Calculated properties

With r²SCAN, we obtain for an O vacancy with added 2 H near the interface of Si4O5N2 on Si(001) (0.3 Å into the a-Si$_{4}$O$_{5}$N$_{2}$ from interface 1) (remark: one site in one model; not checked against measurements) a binding energy (positive if bound) relative to 2 separate atoms of interstitial H 4.3 Å into the amorphous Si4O5N2 (Fermi level at the VBM of Si) of 2.50 eV, a binding energy (positive if bound) relative to 2 separate atoms of interstitial H 4.3 Å into the amorphous Si4O5N2 (Fermi level at mid-gap of Si) of 3.08 eV and a binding energy (positive if bound) relative to 2 separate atoms of interstitial H 4.3 Å into the amorphous Si4O5N2 (Fermi level at the CBM of Si) of 2.32 eV.